Simulation summary

HISS predicts that Al3B2P5 (Imm2) has a volume of 16.4 Å³/atom. r2SCAN gives TiPtSi (F-43m) (under biaxial strain of +2% in the (110) plane) a volume of 17.3 Å³/atom. vdW-DF2 predicts that NaLa2TaS4O2 (P1) has a volume of 22.8 Å³/atom. PET-OMAD-S (machine-learned potential) gives Mg2STe (P3m1) (+0.75% biaxial strain in the (0001) plane) a volume of 27.7 Å³/atom. r²SCAN+D3(BJ) gives TiBrCl2 (P1) a volume of 24.9 Å³/atom. r2SCAN predicts that SrAl2Te4 (I422) (-2.25% biaxial strain in the (001) plane) has a volume of 32.7 Å³/atom. PBEsol gives Ag5SnSb (P4/mmm) a volume of 20.1 Å³/atom. r2SCAN predicts that Mg2Zn2S3Se (P3m1) has a volume of 22.0 Å³/atom. r2SCAN gives VRuPt2 (P4/mmm) (remark: doubtful) a volume of 14.2 Å³/atom. SevenNet-0 (machine-learned potential) gives VWCN (Amm2) a volume of 9.7 Å³/atom. SevenNet-0 (machine-learned potential) predicts that Mg2LaNbO6 (R3) has a volume of 12.5 Å³/atom. HISS predicts that Mg4S2SeTe (Cm) has a volume of 25.9 Å³/atom.